We ran r2SCAN+rVV10//rev-vdW-DF2 on SiH3 adsorbed on Si-terminated tetragonal MoSi2(112) precovered with 16.9 F per nm² (1.24 nm² cell) (remark: the same calculation in rev-vdW-DF2 missed its lab check on clean surfaces; the surface itself rearranges; the layer rearranges into a higher form than its reference, and a lower one may exist; the layer has a lower arrangement that the search missed; may include a further rebuilding of the surface) and found that its formation energy relative to SiH4(g) and H2(g) is 0.28 eV and its E_ads − E_ads(clean surface), positive if weaker is 1.13 eV.

We ran HSE06 on r2SCAN geometries on a Ga atom (bonded to 4 O at 1.81 to 1.87 Å) (the highest in coupling of 3 such) in amorphous In-Ga-Zn-O (In:Ga:Zn = 2:3:1) (pristine, quenched model 7) (remark: such values missed their lab check; a learned potential made the glass) and found that its NQCC C_Q for Ga-71 is 15.3 MHz.

We ran PW6B95-D3(BJ)//ωB97X-D3(BJ) on the gas-phase ligand exchange WH2Cp2 + SiH2I2 → WHCp2I + SiH3I (remark: not checked against measurements; part of the path wasn't followed, so the barrier may be higher) and found that its activation enthalpy at 298 K relative to the separated reactants on the singlet surface is 89.2 kJ mol⁻¹.

When the 7-cation-layer free-standing (0001) slab of hexagonal wurtzite GaN (P63mc) (2×2 cell, 3 OH⁻ on the positive face and 3 H⁺ on the negative face, 1 In substituting Ga per 35 Å² cell, dopants in the middle layers) is calculated with r2SCAN+rVV10 (remark: not checked against measurements), the solution energy (taking up wurtzite InN and giving off wurtzite GaN) is 0.507 eV per In.

We ran r2SCAN on Si occupying Ru sites at the coincidence-lattice interface of RuAl(110) against Ti-terminated TiN(111) (area per solute 1.64 nm², supercell with 13:21 surface cells, rotation angle 11.3°, in-plane strains in TiN of 1.7% and -1.2%) (remark: not checked against measurements; an idealized interface, with no sites tried inside the TiN) and found that its E_seg,min (from a substitutional site in bulk RuAl, negative if bound) is -0.32 eV.

We ran CCSD(T)//ωB97X-D3(BJ) on the gas-phase dissociative ionization e⁻ + BCl2(NEt2) → BCl(NEt2)⁺ + Cl + 2 e⁻ (remark: not checked against measurements) and found that its 0 K thermochemical threshold energy is 11.31 eV.

When the point defect O_i in hexagonal lanthanum oxide [No. 164] (net magnetization 0 μB (q = 0), 1 μB (q = -1), metastable geometry for q = -1) is calculated with HISS (remark: one charge is never the lowest (negative U)), the offset ΔQ of the potential energy curve minima for charge states 0 and -1 is 2.73 amu^½ Å and the largest atomic displacement between the 0 and -1 charge states is 0.10 angstrom.

When the band of the O-H stretch of hydrogen-bonded OH bonded to Si (2 modes per cell) at the reacting site after the step O-H* + MoO2Cl2 → O-MoO2Cl* + HCl on OH-modified Si(111) with one Si–OH bond at every surface Si atom (slab model with a cell area of 1.2 nm²) is calculated with r2SCAN+rVV10 (remark: not checked against measurements; an idealized termination; the product may have lower forms), the per-cell infrared absorption intensity for light polarized normal to the surface is 100 km/mol.

When an N atom (in F2N; bonded to 2 F, and to As of the surface) of reacted NF3 (split into F2N (on As) and F (on Ga and In)) on pristine In0.5Ga0.5As (110) facet (at a coverage of 0.69/nm²) is calculated with HSE06 ΔSCF on r2SCAN+rVV10 geometries (remark: its lab check passed, but had no case like this; the alloy is an ordered stand-in; other products may be lower; less sure, as electrons probably drifted into a level that the hole pulls down), the N 1s core ionization energy (relative to the vacuum level of the surface with no adsorbate, calibrated using one experimental peak) is 406.93 eV.

When an intermediate of the gas-phase ligand exchange Hf(N(CH3)2)4 + BCl3 → Hf(N(CH3)2)3Cl + BCl2N(CH3)2 (spin multiplicity 1, containing both the breaking and the forming bonds) is calculated with r2SCAN-D4//ωB97X-D3(BJ) (remark: not checked against measurements), the enthalpy relative to the separated reactants at 298 K is -185.1 kJ mol⁻¹.

When a surface O atom (bonded to Si, and to P of the adsorbate; 0.6 Å below the adsorbate-free surface's top heavy atom; one of 2 alike) beside the adsorbed product of the step O-H* + O-POCl2* → (O)2POCl* + HCl (earlier: POCl3 binds at O-H and loses Cl as HCl) on amorphous SiO2 with a surface OH density of 4.1 nm⁻² (at a coverage of 0.69/nm²) is calculated with r2SCAN on r2SCAN+rVV10 geometries (remark: one small patch, and a learned potential made the glass; the surface is metastable, as it has a lower form; the product may have lower forms), the initial-state Bader charge of O (no core hole) is -1.57 e, the atoms-in-molecules (AIM) charge on O with the core vacancy present and its charge counted is -0.89 e and the spread of the O 1s initial-state shifts across like atoms (highest minus lowest) is 0.14 eV.

When a Ge vacancy near the interface of SiO2 on Si0.75Ge0.25(110) strained to Si (2.8 Å into the Si0.75Ge0.25 from interface 1, at a site bonded to 4 Si) is calculated with HSE06 (remark: one site in one model; one charge is only metastable; a nearby site is lower; a lower state of another sort isn't counted; includes a wider rearrangement of the stack; not converged with the cell's size; this method missed its lab check), the (+1/0) charge transition level above the VBM of Si0.75Ge0.25 is -0.65 eV, the energy from the +1/0 defect transition level up to the Si0.75Ge0.25 CBM is 1.54 eV, the (+1/0) charge transition level above the VBM of amorphous SiO2 is 3.17 eV and the conduction band minimum of amorphous SiO2 minus the (+1/0) charge transition level is 4.30 eV.

When adsorbed PF3 on Al/Ru-terminated RuAl(110) is calculated with detailed balance with unit sticking on rev-vdW-DF2 (remark: this method missed its lab check on binding energies), the log10 k_des (s⁻¹) at 200 °C is -4.4, the log10 k_des (s⁻¹) at 300 °C is -0.8 and the log10 k_des (s⁻¹) at 400 °C is 1.7.

When the 11 O atoms (those within 4 Å of the defect) at an O vacancy (charge 0; the missing O was bonded to 1 Ga and 2 Zn; nearest metals Ga at 1.5 Å, Zn at 1.5 Å, Zn at 1.9 Å, Ga at 3.0 Å and Zn at 3.3 Å) in amorphous Ga-Zn-O with Ga:Zn = 1:2 is calculated with r2SCAN (remark: not checked against measurements; a learned potential made the glass), the average initial-state O 1s core-level binding energy shift relative to the same atoms in the defect-free structure is 0.01 eV.

We ran HSE06 + one-dimensional multiphonon theory on the H_i–Ti_Si center in beta-silicon nitride [No. 176] (net magnetization 1 μB (q = 0), 0 μB (q = -1), metastable geometry for q = 0) (remark: a lower electronic state was found; one vibration describes it poorly; near or past the s-wave limit, so it only shows fast capture; such values missed their lab check badly, and real capture can be far faster) and found that its σ_n(T = 300 K) for direct multiphonon capture of an electron at a defect of charge 0 is 5.1e-14 cm², its σ_n(T = 150 K) for direct multiphonon capture of an electron at a defect of charge 0 is 7.3e-14 cm², its σ_n(T = 450 K) for direct multiphonon capture of an electron at a defect of charge 0 is 4.1e-14 cm², its electron capture coefficient C_n at 300 K by direct multiphonon capture, initial charge state 0 is 7.1e-07 cm³/s and its activation energy of the electron capture cross-section near 300 K, charge state 0 is -0.01 eV.

When an O atom (bonded to 3 Al at 1.72 to 1.88 Å and 1 Zn at 2.08 Å; 2.4 Å from the defect's centre; 2.0 Å into the amorphous Al2O3 from the interface) at an O vacancy (charge +2; 0.1 Å into the amorphous Al2O3 from the interface) in a stack of amorphous InGaZn4O7 capped with amorphous Al2O3 is calculated with PBEsol ΔSCF on HSE06 geometries (remark: atoms' shifts narrowly missed their lab check; one small model of the interface; includes a wider rearrangement of the stack), the XPS binding-energy shift of O 1s from the same atom's defect-free value is 0.33 eV, the initial-state term of ΔE_B(O 1s) relative to the same atom in the defect-free model is 0.31 eV and the final-state term of ΔE_B(O 1s) relative to the same atom in the defect-free model is 0.02 eV.

When the recoil ejection of Hf from the surface of bare amorphous HfO2 (kick along the outward normal to the Hf atom, which has 5 Hf-O bonds to the surface and lies 1.85 Å below the highest atom, 1.19 nm² cell at 0 K) is calculated with r2SCAN molecular dynamics (remark: not checked against measurements; a learned potential made the glass), the estimated kinetic energy of outward center-of-mass motion of escaped HfO2 for a recoil of 21.9 eV is 2.06 eV, the estimated kinetic energy of outward center-of-mass motion of escaped HfO2 for a recoil of 26.53 eV is 4.83 eV and the estimated kinetic energy of outward center-of-mass motion of escaped HfO2 for a recoil of 33.01 eV is 8.23 eV.

We ran HSE06 on the point defect Be_Al in corundum (alumina) (charge 0, spin 1/2, about C1 symmetry, nucleus: Al with 6 O at 1.85 to 1.96 Å, 1.9 Å from the atom with the most spin) (remark: the isotropic part lacks core polarization) and found that its smallest-magnitude principal value of the ²⁷Al hyperfine tensor is -16.3 MHz, its ²⁷Al principal hyperfine constant A_ii (middle in magnitude) is -19.3 MHz and its ²⁷Al principal hyperfine constant A_ii (largest in magnitude) is -19.5 MHz.

When a gain peak (mostly the antisymmetric deformation of CH3 bonded to three Mo) in the infrared difference spectrum (after less before, reacting groups only, field normal to the surface, 20 cm-1 line width) of the step InMe3 → InMe2* + Me* on bare Mo(110) (1.1 nm² cell) is calculated with r2SCAN+rVV10 (remark: such values missed their lab check in r2SCAN+rVV10; the product may have lower forms), the harmonic vibrational frequency is 1282 cm⁻¹.

When the band of the Al-O stretch of OH bonded to Al and In (one mode per cell) at the reacting site before the step O-H* + O-AlCl2* → (O)2AlCl* + HCl (earlier: AlCl3 monomer binds at O-H and loses Cl as HCl) on amorphous InGaZnO4 surface with 6.9 OH groups per nm² (slab model with a cell area of 1.2 nm²) is calculated with rev-vdW-DF2 (remark: such values missed their lab check in r2SCAN+rVV10; one small patch, and a learned potential made the glass; other bonds also changed, which the equation doesn't show), the harmonic vibrational frequency is 676 cm⁻¹.

When gaseous AsHPh (name: hydrido(phenyl)arsenic) is calculated with binary-encounter-Bethe (BEB) theory on G0W0 levels//ωB97X-D3(BJ) (remark: not checked against measurements), the Maxwellian electron-impact ionization rate coefficient at T_e = 2 eV is 8.7e-16 m³/s, the Maxwellian electron-impact ionization rate coefficient at T_e = 3 eV is 5.7e-15 m³/s, the Maxwellian electron-impact ionization rate coefficient at T_e = 5 eV is 3.2e-14 m³/s and the Maxwellian electron-impact ionization rate coefficient at T_e = 10 eV is 1.5e-13 m³/s.

When an O atom (bonded to 2 In, 1 Ga and 1 Zn; 2.91 Å from the defect) at an O vacancy (charge 0; the missing O was bonded to 1 Ga and 3 Zn; nearest metals Ga at 1.4 Å, Zn at 1.7 Å, Zn at 1.7 Å, Zn at 2.3 Å and Zn at 3.3 Å) in amorphous In-Ga-Zn-O (In:Ga:Zn = 1:1:2) is calculated with LAK on r2SCAN geometries (remark: such values missed their lab check; a learned potential made the glass), the ¹⁷O quadrupole coupling constant (C_Q) is 2.25 MHz.

When the point defect C_i in BiSbTe3 [No. 10] (chemically ordered alloy) is calculated with HSE06 (remark: an unsure finite-size correction; a lower state may be missing; spin-orbit coupling matters here, and is left out; a charge may not be stable; this method missed its lab check), the transition level (3+/4+) above E_v is 0.05 eV and the transition level (3+/4+) below E_c is 0.59 eV.

We ran HSE06 on r2SCAN geometries on an O atom (bonded to 2 In and 1 Ga; 3.71 Å from the defect) at an O vacancy (charge 0; the missing O was bonded to 2 In and 1 Ga; nearest metals In at 1.6 Å, Ga at 1.7 Å, In at 2.2 Å, In at 3.1 Å and Zn at 3.5 Å) in amorphous In-Ga-Zn-O (In:Ga:Zn = 3:1:1) (remark: such values missed their lab check; a learned potential made the glass) and found that its ¹⁷O quadrupole coupling constant (C_Q) is 5.30 MHz.

We ran r2SCAN with a full core hole on a hydroxyl's O at interstitial H (charge +1) in amorphous In-Zn oxide (In:Zn = 1:2) (remark: such values missed their lab check; a learned potential made the glass; some sites aren't minima in HSE06; some sites include a lasting rearrangement of the glass) and found that its mean E_onset at the O K edge (9 sites bonded to 1 In + 2 Zn, threshold 0.25 Mb, broadening 1 eV, calibrated to expt. ZnO peak) is 533.37 eV, its O K-edge onset for O bonded to 3 Zn (σ = 0.25 Mb, 1 eV broadening, calibrated to expt. ZnO peak, avg. of 6 sites) is 533.61 eV, its centroid of the O K-edge X-ray absorption spectrum between 528 and 548 eV, broadened by 1 eV, aligned to the experimental peak of ZnO and averaged over 27 sites is 539.46 eV, its normalized first moment of the O K-edge XAS over 528–548 eV (1 eV broadening, energy axis aligned to the experimental ZnO peak, lowest of 27 sites) is 539.08 eV, its highest O K-edge XAS centroid among 27 sites (528–548 eV window, 1 eV broadening, aligned to the experimental peak of ZnO) is 539.97 eV and its 1-standard-deviation spread in the center of gravity of the O K-edge absorption spectrum over 27 sites is 0.26 eV.

When the reaction Al-O + H2 → Al-H + H-O of one molecule with one Al-O bond in amorphous LaAlO3 (at one 1.76 Å bond picked for a low transition state, with the attacked Al bonded to 4 O, and the leaving O to 1 Al and 3 La at angles of 84°, 123° and 131° to the bond) is calculated with r2SCAN on r2SCAN+rVV10 geometries (remark: not checked against measurements; a learned potential made the glass; other bonds change too; the search is unsure in glasses with a metal), the energy of the molecular precursor state relative to the gas-phase molecule plus the empty glass is 0.27 eV.

We ran r2SCAN on a V_O defect in the vicinity of the polar-face 4H-SiC/nitrided SiO2 interface (in amorphous SiO2, 5.4 Å from interface 2 (nitrided SiO2 on C-face 4H-SiC(000-1)), site bonded to 2 Si) (remark: one site in one model; one charge is only metastable; the carrier is trapped on other atoms nearby; its rebonding leaves an atom further out short of a bond; not converged with the cell's size; the same calculation in HSE06 missed its lab check) and found that its (+2/+1) charge transition level above the VBM of 4H-SiC is -0.06 eV.

We ran harmonic transition-state theory on r2SCAN+rVV10//rev-vdW-DF2 on the reaction CuCl* + Al* → AlCl* + Cu* on Al/Cu-terminated θ-CuAl2(101) (remark: the same calculation in rev-vdW-DF2 missed its lab check on barriers) and found that its log10 of the forward reaction rate per site in s⁻¹ at unit coverages and 200 °C is 5.9, its log10 of the forward reaction rate per site in s⁻¹ at unit coverages and 300 °C is 7.1, its log10 of the forward reaction rate per site in s⁻¹ at unit coverages and 400 °C is 7.9 and its log10 k_b (s⁻¹ per site, unit coverages) at 300 °C is 6.3.

When a single Y adatom on W(100) is calculated with PBEsol (remark: the same calculation in r2SCAN+rVV10 missed its lab check on barriers), the adatom migration barrier for hopping in the most favorable direction is 0.865 eV and the adatom migration barrier for hopping in the second most favorable direction is 1.117 eV.

When the gas-phase dissociative ionization e⁻ + TiCl3(OEt) → TiCl2(OEt) + Cl⁺ + 2 e⁻ is calculated with CCSD(T)//ωB97X-D3(BJ) (remark: not checked against measurements; some of this molecule's thresholds have a large triples correction), the 0 K thermochemical threshold energy is 17.02 eV.

When the recoil ejection of SiO from the surface of Si0.5Ge0.5(100)-(2×1), with one H on each dimer atom, then modified (added O: 6.5 per nm²) (kick along the outward normal to the group SiO as a whole with ligands that it shared with its neighbours, which has 2 Si-Si, 1 Si-Ge and 1 O-Si bonds to the surface and whose Si lies 3.56 Å below the highest atom, 1.22 nm² cell at 0 K, one trajectory after a recoil of 11.18 eV) is calculated with r2SCAN molecular dynamics, the SiO displacement along the outward normal at t = 88.03 fs is 3.53 angstrom, the SiO displacement along the outward normal at t = 106.03 fs is 4.03 angstrom, the SiO displacement along the outward normal at t = 125.53 fs is 4.51 angstrom, the SiO displacement along the outward normal at t = 148.03 fs is 5.01 angstrom and the SiO displacement along the outward normal at t = 172.03 fs is 5.53 angstrom.

We ran r2SCAN on the point defect Ge_i in niobium nitride Nb4N3 [No. 139] and found that its Ge Bader charge is -0.99 e, its μ(Ge) is 0 μB, its trace of the relaxation volume tensor is 14.9 Å^3, its d_min(Ge-Nb) is 2.39 angstrom and its d_min(Ge-N) is 3.10 angstrom.